| compound | space group | method | principal component of the electric field gradient at the arsenic site [×10²¹ V/m²] | η of the EFG at As | magnitude of e²qQ/h at the As site [MHz] | highest-frequency As NQR line [MHz] |
|---|---|---|---|---|---|---|
| tetragonal ordered La4Sb2.5As0.5 | No. 82 | r²SCAN+rVV10 | 7.06 | 0.00 | 53.1 | 26.6 |